Calculated properties

Within PBE, CuMnSeTe (Fmm2) (remark: not the ground state; doubtful) is found to have a density of states within about 0.4 eV of the Fermi energy of 0.692 states/eV per atom.

Within PBE, Al$_7$CoW$_4$ (Imm2) (on the lattice of Ti4CoAl7) is found to have a density of states within about 0.4 eV of the Fermi energy of 0.710 states/eV per atom.

Within SevenNet-l3i5 (machine-learned potential), LuS2 (P4/nmm) is found to have a volume of 19 A^3/atom.

Mo3ReS8 (Imm2, No. 44) ((010) in-plane biaxial strain of +2%) was studied in rev-vdW-DF2, where its volume equals 18 A^3/atom.

Within PBEsol, HfN$_4$Nb$_2$Ta (P2/m) (at 7.5 GPa) is found to have a volume of 11 A^3/atom.

Within PBE, a sheet of Ga2Te2S (on the lattice of In2Te2S) is found to have a work function of 5.4 eV.

Within r2SCAN+rVV10, C$_2$HfTa (P4/mmm) is found to have a density of states within about 0.2 eV of the Fermi energy of 0.249 states/eV per atom and a ⟨v$_F$⟩ of 8.619 10⁵ m/s.

CSeSnSr (R3m) (at 2 GPa) was studied in PBEsol (remark: doubtful), where its density of states within about 0.2 eV of the Fermi energy equals 0.324 states/eV per atom.

Hf$_2$O$_8$TiZr (Pmm2) (at 3 GPa) was studied in PBEsol (remark: doubtful), where its CBM effective mass equals 2.11 m_e.

ordered In$_{0.75}$Al$_{0.25}$N (Cm) (-1.5% biaxial strain in the (001) plane) was studied in r²SCAN, where its volume equals 14 A^3/atom.

Within PBEsol, AlBTi$_3$ (Pm$\bar{3}$m) is found to have a calculated energy band gap of 0.0 eV.

Br$_3$Cs$_2$I$_3$S (R3m) was studied in PBE, where its volume equals 41 A^3/atom.